- monoclinic Ga$_{6}$PAs$_{5}$ in C2: PBEsol hole mass (harmonic mean over directions) 0.094 m_e, shear modulus (Hill average) 44.78 GPa, Young's modulus (Hill average) 111.2 GPa, Poisson's ratio (Hill average) 0.242, Vickers hardness (empirical estimate) 6.762 GPa
- cubic MgTaRu$_{2}$ in Fm-3m: r²SCAN density of states within about 0.2 eV of the Fermi level 0.716 states/eV per atom, mean Fermi velocity 4.247 10⁵ m/s
- rhombohedral Sr$_{3}$Sc$_{4}$O$_{9}$ in R3: r²SCAN (remark: doubtful) hole mass (harmonic mean over directions) 1.389 m_e
- tetragonal Sc$_{4}$Rh$_{8}$Zn$_{2}$AlGa in I4/mmm: PET-OMat-S (machine-learned potential) (remark: without LO-TO splitting) top optical phonon 304 cm-1
- ilmenite-type ZnTiO$_{3}$ in R-3, uniaxial strain ε = +1% along [0001]: LDA hole mass (harmonic mean over directions) 1.405 m_e
- monoclinic In$_{2}$SeS in P2$_{1}$/m: rev-vdW-DF2 mean electron mass 0.08 m_e
- tetragonal YCu$_{4}$Al$_{2}$ in I4/mmm: AM05 (remark: doubtful: it includes the strain energy of another functional's geometry) energy of formation -0.35 eV/atom
- tetragonal TaNbSe in P4mm: rVV10 density of states within about 0.2 eV of the Fermi level 0.672 states/eV per atom, shear modulus (Hill average) 42.18 GPa, Young's modulus (Hill average) 107.3 GPa, elastic constant C11 224.6 GPa, elastic constant C12 102.9 GPa, elastic constant C13 29.60 GPa
- rhombohedral LaCuSbS in R-3m: MACE-MPA-0 (machine-learned potential) lowest optical phonon at the zone centre (negative if imaginary) -37.23 cm⁻¹
- cubic TaCo$_{7}$ in Fm-3m: r²SCAN volume 11.5 Å³/atom
- ReMo2WS8, freestanding sheet, +2% uniaxial strain along a shortest lattice vector: PBEsol work function 4.06 eV
- tetragonal Ru$_{2}$Al$_{3}$ in I4/mmm, (001)-plane biaxial strain: -0.5%: OFR2 volume 13.4 Å³/atom